Calculated properties

According to r2SCAN, an orthorhombic LaInO3(001) slab in Pnma, orthorhombic (outermost layer O, subsurface 2 O and La) has a surface energy of 1.24 J/m2.
At the HSE06 level, the (0001) surface of BaAl(BO3)F2 in P-62c (ending in F over Ba, from the bulk band edges) shows an electron affinity of -1.04 eV.
According to r2SCAN, a La3AlTiS7(11-20) slab in P63, hexagonal (outermost layer La, subsurface LaS2, from the bulk band edges) has an electron affinity of 2.50 eV.
According to r2SCAN with HSE06 band edges, antisite Hf on the Li sublattice (Hf_{Li}) in Li2HfO3 in C2/c, monoclinic (4e site (0, 0.24, 0.25)) (remark: further charges may be stable) has a zero phonon line (hole capture at charge +1) of 4.90 eV, a relaxation energy (hole capture at charge +1) of 0.87 eV, a mean phonon energy (hole capture at charge +1) of 64 meV, a lower bound on the Huang Rhys factor (hole capture at charge +1) of 13.6, a classical barrier to nonradiative capture (hole capture at charge +1) of 4.67 eV and an emission peak if radiative (hole capture at charge +1) of 4.03 eV.
According to r2SCAN, the (11-21) surface of LuAgPb in P-62m (ending in half a plane of AgPb over Lu and, on the other side, ending in half a plane of AgPb over 2 Pb) has a mean surface energy of 1.02 J/m² and a mean tensile surface stress averaged over directions of 1.3 N/m.
At the HSE06 level, a substitutional La impurity at the Hf site paired with a substitutional S impurity at the O site (La_{Hf}–S_{O}) in monoclinic HfO2 in P21/c, monoclinic (remark: La_Hf–S_O(+5) may not be converged; the host may rearrange around La_Hf–S_O(+5); a level of La_Hf–S_O may be missing) shows a net spin moment (charge +5) of 0 μB.
At the r2SCAN level, an Y3Mg3PtZn2(0001) slab in P-62m, hexagonal (outermost layer Mg3Zn2, subsurface Y3Pt) shows a work function of 3.56 eV.
According to r2SCAN with HSE06 band edges, a substitutional Sn impurity at the In site (Sn_{In}) in Ra2In2O5 in Ima2, orthorhombic (Wyck. 4a, frac. coords. 0 0 0.5) has a transition level above valence band (+1/0) of 1.87 eV and a transition level below conduction band (+1/0) of 0.01 eV.
According to r2SCAN with HSE06 band edges, a substitutional F impurity at the O site (F_{O}) in YBi(PO4)2 in I-4m2, tetragonal (8i site, fractional coordinates 0.17, 0, 0.66, growth regime where this defect forms most readily) (remark: further charges may be stable) has a formation energy with Fermi level at valence band top (charge +1) of -2.16 eV, a formation energy with Fermi level at valence band top (charge 0) of 2.44 eV and a formation energy with Fermi level at valence band top (charge -1) of 5.93 eV.
According to r2SCAN+rVV10, a configurationally random alloy of InP1−xAsx (x = 0.244) in F-43m, cubic has a mixing energy of 2.9 meV/atom, an interaction parameter of 0.031 eV per shared site, a density of 4.98 g/cm³ and a volume above Vegard's law of -0.1 %.
At the r2SCAN level, a configurationally random alloy of Cu1−xAlx (x = 0.508) in Fm-3m, cubic shows a mean nearest neighbour distances (Cu–Cu) of 2.66 Å, a mean nearest neighbour distances (Cu–Al) of 2.63 Å and a mean nearest neighbour distances (Al–Al) of 2.73 Å.
According to DD-RSH-CAM, a Li vacancy defect (Vac_{Li}) in LiAl(NH2)4 in P21/c, monoclinic (remark: further charges may be stable) has a transition level above valence band (0/-1) of 3.09 eV and a transition level below conduction band (0/-1) of 4.34 eV.
At the r2SCAN+rVV10 level, the (001) surface of Sn2Te5 in C2/m (ending in half a plane of Te over Te and Sn) shows an outer atoms move out from slab middle (Te) of 0.19 Å.
At the r2SCAN with HSE06 band edges level, a substitutional N impurity at the O site (N_{O}) in β-MgMoO4 (Wyckoff position 4i (0.14, 0, 0.04)) shows an emission width at 300 K (electron capture at charge 0) of 0.68 eV.
At the DD-RSH-CAM level, a Te vacancy defect (Vac_{Te}) in SrCaTeSe in R3m, rhombohedral (remark: further charges may be stable) shows a transition level above valence band (+2/+1) of 1.53 eV, a transition level below conduction band (+2/+1) of 1.38 eV, a transition level above valence band (+1/0) of 2.37 eV and a transition level below conduction band (+1/0) of 0.54 eV.
According to HSE06, a Rb2AgVS4(010) slab in Fddd, orthorhombic (outermost layer 2 S, subsurface Rb2AgV, from the bulk band edges) has an electron affinity of 3.34 eV.